First-principles data

With PBEsol, we obtain for Sr<sub>2</sub>Pt<sub>4</sub>NiGa<sub>3</sub> (space group P-4m2) a cell length a of 4.164 Å and a c-axis length of 10.72 Å.

Calculations on a neutral Se vacancy in KCuSe (space group P63/mmc) (24-atom cell, from the pure elements) with MACE-MPA-0+D3(BJ) (machine-learned potential) yield a ΔE<sub>f</sub> of 4.52 eV.

With vdW-DF2, we obtain for a neutral vacant Zn site (Va<sub>Zn</sub>) (12-fold site) in NiAg<sub>2</sub>Zn<sub>5</sub> (space group I4/mmm) (32-site supercell, all Δμ = 0 relative to the elemental phases) (remark: doubtful: it includes the strain energy of another functional's geometry) a ΔE<sub>f</sub> of -1.32 eV.

With PET-MAD-S 1.6+D3(BJ) (machine-learned potential), we obtain for the (100) surface of CaHfS3 (space group Pnma) (7.0 Å film) a specific surface energy of 0.93 J/m^2.

With HSE06, we obtain for YZr<sub>2</sub>N<sub>3</sub>(10-10) (space group P-3m1) (film thickness 14.2 Å) a calculated E<sub>gap</sub> of 0.00 eV.

With r²SCAN, we obtain for an Al atom occupying a Pt lattice site (Al<sub>Pt</sub>) (site 5 of 5) in TaPt<sub>14</sub>Cu (space group P4/mmm) (doped with 3.57% aluminum) an electronic DOS in a window of about ±0.4 eV centered on the Fermi energy of 0.878 states/eV per atom.

With PBEsol, we obtain for SrAg<sub>2</sub>Al<sub>2</sub>(110) (space group P4/nmm) (film thickness 6.6 Å) a workfunction of 3.52 eV.

Calculations on a neutral vacant Fe site (Va<sub>Fe</sub>) (site 1 of 4) in Fe<sub>13</sub>Co<sub>3</sub> (space group P4/mmm) (32-atom simulation cell) with BEEF-vdW (remark: doubtful) yield a total magnetic moment per cell of 73.68 μB.

Calculations on Ni substituting for Cu in YCuBC (space group P4/nmm) (1 in 8) with PBEsol yield an electronic DOS in a window of about ±0.4 eV centered on the Fermi energy of 0.305 states/eV per atom.

Calculations on Sn<sub>2</sub>Ag<sub>3</sub>AuIn<sub>2</sub>Bi<sub>2</sub> (space group P3m1) with PET-MAD-S 1.6 (machine-learned potential) yield a formation energy per atom of 0.13 eV/atom.

With r²SCAN+SOC, we obtain for a neutral vacant Zn site (Va<sub>Zn</sub>) (site 1 of 3) in Ba<sub>2</sub>AgZn<sub>4</sub>Ge<sub>3</sub> (space group P-4m2) (40-atom simulation cell) an electronic DOS in a window of about ±0.4 eV centered on the Fermi energy of 0.357 states/eV per atom.

Calculations on Cu<sub>3</sub>Sn(100) (space group I4/mmm) (film thickness 9.6 Å) with PBEsol yield a specific surface energy of 1.22 J/m^2.

With PBEsol, we obtain for Rb4PtAs2 (space group R-3m) a single-crystal elastic constant C33 of 32.58 GPa, a single-crystal elastic constant C44 of 5.41 GPa, a Poisson's ratio from the Hill-averaged bulk and shear moduli of 0.300, a polycrystalline longitudinal sound velocity of 2.441 km s⁻¹, a speed of sound (shear waves, polycrystal) of 1.304 km s⁻¹ and a Debye temperature from elastic constants of 128.1 K.

Calculations on neutral C at an interstitial site (C<sub>i</sub>) in MgAg<sub>2</sub>Sn (space group P4/mmm) (32-atom simulation cell) with HSE12s yield an electronic DOS in a window of about ±0.4 eV centered on the Fermi energy of 0.273 states/eV per atom.

Calculations on a neutral Au-on-Ti antisite (Au<sub>Ti</sub>) in TiNbAu (space group P4/nmm) (24-atom simulation cell) with r²SCAN+SOC yield an electronic DOS in a window of about ±0.4 eV centered on the Fermi energy of 0.835 states/eV per atom.

With PBEsol, we obtain for FePd<sub>2</sub>Zn(110) (space group P4/mmm) (film thickness 5.9 Å) a workfunction of 4.72 eV.